Formula  Case  Method  Remark  Disproportionation energy U_eff for 2 D^q → D^(q+1) + D^(q−1), q = 0 [eV]
H interstitial near the interfaces of a ZrO2/SiO2/Si(001) gate stack  1.3 Å into the amorphous SiO2 from interface 1, the upper (001) face of Si against SiO2, bonded to 1 O at charge +1, bonded to 1 Si at charge -1  r²SCAN  one site in one model; its rebonding leaves an atom further out short of a bond; not converged with the cell's size; its depth differs with its charge; the same calculation in HSE06 missed its lab check  0.23